| compound | space group | theory | formation energy [eV atom⁻¹] |
|---|---|---|---|
| monoclinic ordered Sb2Se1.5Te1.5 | C2/m, #12 | SevenNet-0 (machine-learned potential) | -0.21 |